{"compound": "La3Ni2RuAl3", "space_group": "P-62m", "system": "(11-20) surface, no spin", "method": "r²SCAN", "E_surf [J m⁻²]": 1.11}
{"compound": "B1 Na3 O4", "space_group": "P21/c, No. 14", "method": "HSE06", "net spin moment [μB/atom]": 0.00}
{"compound": "Ag7 Gd1 Se8 Sn3 Te4 Zn1", "space_group": "P1, No. 1", "method": "r²SCAN", "remark": "the magnetic order is undecided", "maximum on-site magnetic moment [μ_B]": 6.99, "magnetization [T]": 0.12, "ferromagnetic stabilization energy relative to the lowest competing magnetic order [meV per magnetic atom]": 0.0}
{"compound": "Lu14ZrTe18", "space_group": "P1", "method": "HSE06", "theoretical band-gap energy [eV]": 0.00}
{"compound": "Rh3SbTe2", "space_group": "P63/mmc", "method": "r²SCAN+rVV10", "E_form [eV/atom]": -0.23}
{"compound": "Ba1 Hf1 Se3", "space_group": "Pnma, No. 62", "method": "the study of doping limits (r²SCAN, against HSE06's band edges)", "p-type doping limit above the VBM [eV]": -0.61, "CBM energy minus n-type Fermi-level pinning energy [eV]": -0.79}
{"compound": "I1 Pd4 Sb1 Te6", "space_group": "P3m1, No. 156", "system": "(0001) surface plane", "method": "r²SCAN+rVV10", "E_surf [J m⁻²]": 0.27}
{"compound": "Cs2Ta(O2)F5", "space_group": "P1", "method": "r²SCAN+rVV10", "ρ_calc [g/cm3]": 5.28, "E_compound − E_competing phases [meV atom⁻¹]": 58, "cohesive energy [eV/atom]": 5.00}
{"compound": "Ru1 Si1", "space_group": "Pnma, No. 62", "method": "r²SCAN", "atomic volume [Å^3/atom]": 13.4}
{"compound": "As1 Be4 Gd1 Hg15 Se19", "space_group": "P1, No. 1", "system": "(101) surface plane", "method": "r²SCAN+rVV10", "E_surf [J m⁻²]": 0.40}
{"compound": "Fe1 Mo1 Ti2", "space_group": "Fm-3m, No. 225", "system": "(210) surface plane", "method": "r²SCAN", "E_surf [J m⁻²]": 2.42}
{"compound": "AgCu3I4", "space_group": "Pnma", "method": "HSE06+D3", "atomic volume [Å^3/atom]": 27.7}
{"compound": "Al2 Li1 O6 Sb1", "space_group": "R3, No. 146", "method": "r²SCAN", "ρ_calc [g/cm3]": 4.92, "E_compound − E_competing phases [meV atom⁻¹]": 41, "cohesive energy [eV/atom]": 5.38}
{"compound": "Ba3 O6 Sc2", "space_group": "I4/mmm, No. 139", "method": "DD-r²SCANH with spin-orbit coupling", "theoretical band-gap energy [eV]": 4.33}
{"compound": "Ca1 O5 Ti2", "space_group": "P1, No. 1", "system": "start: r²SCAN", "method": "G0W0@r²SCAN", "lowest direct QP gap from one-shot GW starting from r2SCAN [eV]": 3.62, "Eg,dir − Eg (G0W0 on r2SCAN) [eV]": 0.00}
{"compound": "Au1 Ca2 Pd1", "space_group": "P4/mmm, No. 123", "method": "r²SCAN", "atomic volume [Å^3/atom]": 22.6}
{"compound": "MnTi7O16", "space_group": "Pmm2", "method": "r²SCAN", "remark": "the magnetic order is undecided", "maximum on-site magnetic moment [μ_B]": 2.49, "magnetization [T]": 0.13, "ferromagnetic stabilization energy relative to the lowest competing magnetic order [meV per magnetic atom]": 0.0}
{"compound": "Co2 Nb10 Pt3", "space_group": "Pnnm, No. 58", "method": "r²SCAN", "rigidity modulus [GPa]": 98, "E-modulus [GPa]": 255}
{"compound": "B2 C1 La1", "space_group": "Pmma, No. 51", "method": "r²SCAN", "E_form [eV/atom]": -0.46}
{"compound": "Fe3GaSb", "space_group": "P-6m2", "method": "r²SCAN", "maximum on-site magnetic moment [μ_B]": 2.71, "magnetization [T]": 1.11, "modulus of the electron spin polarization P(EF) [%]": 39, "ferromagnetic stabilization energy relative to the lowest competing magnetic order [meV per magnetic atom]": 45.8}
{"compound": "Ir2 S3 Si3", "space_group": "R-3, No. 148", "method": "r²SCAN", "rigidity modulus [GPa]": 94, "E-modulus [GPa]": 232}
{"compound": "Mn5 Ni2 O12", "space_group": "P2/m, No. 10", "method": "r²SCAN+U", "ρ_calc [g/cm3]": 4.74, "E_compound − E_competing phases [meV atom⁻¹]": 71}
{"compound": "O10 Sr4 Th1", "space_group": "I4/m, No. 87", "method": "r²SCAN", "ρ_calc [g/cm3]": 5.82, "E_compound − E_competing phases [meV atom⁻¹]": 176, "cohesive energy [eV/atom]": 5.11}
{"compound": "Si1 Ta3", "space_group": "P42/n, No. 86", "system": "dilute In impurity", "method": "r²SCAN", "ΔH_sol(In) [eV]": 1.34, "In solution enthalpy at saturation [eV]": 1.36, "V(cell with one In solute) − V(pristine cell) [Å3]": 9.3, "In–vacancy binding energy [eV]": 0.16}
{"compound": "Cu3 Ir8 Li4 Sb4 Sc3 Sn6 Zr7", "space_group": "Pm, No. 6", "system": "(10-2) surface plane", "method": "r²SCAN", "remark": "may be polar", "E_surf [J m⁻²]": 1.66}
{"compound": "Ba3 O9 Re2", "space_group": "R-3m, No. 166", "method": "r²SCAN", "E_form [eV/atom]": -2.51}
{"compound": "Ti8Pt8Si7As", "space_group": "F-43m", "method": "PBEsol", "atomic volume [Å^3/atom]": 16.7}
{"compound": "Ca2 Ni3 O8", "space_group": "C2/m, No. 12", "method": "r²SCAN+U+rVV10", "E_form [eV/atom]": -1.58}
{"compound": "As3 Ba4 In1 Te1", "space_group": "Cmmm, No. 65", "method": "r²SCAN+rVV10", "net spin moment [μB/atom]": 0.00}
{"compound": "CuGaAl2As2S2", "space_group": "P-4m2", "method": "r²SCAN", "E_form [eV/atom]": -0.72}
{"compound": "full-Heusler Ru2VSi", "method": "r²SCAN", "rigidity modulus [GPa]": 149, "E-modulus [GPa]": 379}
{"compound": "Ga3 Ni2 Pt1", "space_group": "P212121, No. 19", "method": "r²SCAN", "E_form [eV/atom]": -0.48}